| Formula | Case | Functional | Remark | O 1s XPS binding energy shift (initial-state approximation) referenced to the mean of all O sites in the defect-free film [eV] | O 1s binding energy shift in the initial-state approximation, relative to the same atom without the defect [eV] |
|---|---|---|---|---|---|
| InGaZnO₄ in a low-density amorphous state at 4.75 g/cm³ | O atom (bonded to 2 In and 1 Zn; 4.00 Å from the defect) at interstitial H (charge -1; as a hydroxyl; nearest metals Zn at 2.5 Å, In at 2.7 Å, In at 2.7 Å, Ga at 2.9 Å and Ga at 3.6 Å) | r2SCAN | not checked against measurements; a learned potential made the glass; it may ionize in a larger cell; metals trap two of the electrons, and in HSE06 such forms are almost never as stable as charge +1; without the cell's charged background, about 0.2 eV higher per unit of positive charge; with the core hole its sign may differ | -0.48 | -0.02 |